## α-cristobalite SiO2(101) surface with 4.9 single silanol groups per nm², band of the O-H stretch of weakly hydrogen-bonded OH bonded to Mg and Si (one mode per cell) at the reacting site after the step Mg-O-H* + HfCl4 → Mg-O-HfCl3* + HCl (earlier: MgCp2 binds at O-H and loses Cp as CpH, then H2O replaces the grafted group's Cp with OH, releasing CpH), 1.6 nm² cell
r2SCAN+rVV10 results
remark: the product may have lower forms
mean length of the stretching bonds: 0.974 Å
Cartesian force constant between the bond's two atoms (along the bond): 43.8 eV/Å²
hydrogen-bond length from H to Cl: 2.44 Å